Calculated properties

With PET-OMat-S (machine-learned potential), we obtain for LiAgBe2P2 (P4mm) a mixing energy relative to LiBeP and AgBeP in the P4/nmm structure of -7.999 meV atom⁻¹.